Formula  Space group  System  Functional  Remark  Isotropic HFCC for ¹³C [MHz]  Axial component b of the carbon-13 hyperfine tensor (A∥ = a + 2b) [MHz]  Voronoi spin population of the atom [electrons]  Integrated s spin density inside the atomic PAW sphere [electrons]  p-orbital spin population in the atom's PAW sphere [electrons]
C  Fd-3m  N on C's site next to Si on C's site, charge 0, spin 1/2, about Cs symmetry, nucleus: C with 4 C at 1.49 to 1.55 Å, 1.49 Å from the atom with the most spin  HSE06 hybrid DFT  -  -18.3  0.80  -0.006  -0.003  -0.016
4H-silicon carbide  -  nearest-neighbor Ge_Si–B_C pair, 4H polytype, charge +1, spin 1, on the hexagonal site of Si and the quasi-cubic site of C, about C1 symmetry, nucleus: C with 3 Si at 1.88 to 1.89 Å and 1 Ge at 1.96 Å, 3.18 Å from the atom with the most spin  HSE06 hybrid DFT  the ground state is unsure  5.54  5.54  0.119  0.004  0.072